DFT results

At the HSE06 (on a learned potential's structures, which DFT didn't relax again where its forces were small, with any size correction from that potential's own relaxations, and in HSE06's lattice) level, LiNbO3-type FeScO3 [R3c] shows a copper interstitial migration energy along the most favorable pathway (HSE06) of 1.371 eV.
According to HSE06 (on a learned potential's structures, which DFT didn't relax again where its forces were small, with any size correction from that potential's own relaxations, and in HSE06's lattice), Ti₃V₂O₉ [C2/c] has a copper interstitial migration energy along the most favorable pathway (HSE06) of 0.725 eV.
According to a search for hops corrected in HSE06 (with a learned potential, which alone relaxed some or all structures), Gd₂GeO₅ [P2₁/c] has a copper interstitial migration energy along the most favorable pathway (HSE06) of 0.598 eV.
At the a search for hops corrected in HSE06 (with a learned potential, which alone relaxed some or all structures) level, ordered Mg₀.₂₅Zn₀.₇₅O [Cm] shows a copper interstitial migration energy along the most favorable pathway (HSE06) of 0.435 eV.
According to a search for hops corrected in HSE06 (with a learned potential, which alone relaxed some or all structures), ZnBeO2 [I-42d] has a copper interstitial migration energy along the most favorable pathway (HSE06) of 0.839 eV.
At the HSE06 (on a learned potential's structures, which DFT didn't relax again where its forces were small, with any size correction from that potential's own relaxations, and in HSE06's lattice) level, Cr2TiO5 [Cmcm] shows a copper interstitial migration energy along the most favorable pathway (HSE06) of 0.694 eV.
At the a search for hops corrected in HSE06 (with a learned potential, which alone relaxed some or all structures) level, NaTbO₂ [I4₁/amd] (ion: Cu, by: interstitial, directions: 1) shows a copper interstitial migration energy along the most favorable pathway (HSE06) of 0.57 eV.
At the HSE06 (on a learned potential's structures, which DFT didn't relax again where its forces were small, with any size correction from that potential's own relaxations, and in HSE06's lattice) level, Zn2TaN3 [Cmc21] shows a copper interstitial migration energy along the most favorable pathway (HSE06) of 0.18 eV.